DFT results

Task: estimate the r²SCAN result for As1 Be1 Cl3 Mg2 (P3̄m1, No. 164).
Answer: formation energy -1.54 eV per atom

Task: estimate the r²SCAN result for potassium sesquioxide (C2, No. 5).
Answer: formation energy -1.04 eV per atom
In experiments on K2O3 (phase not stated), the formation enthalpy is -523 kJ/mol (298.15 K).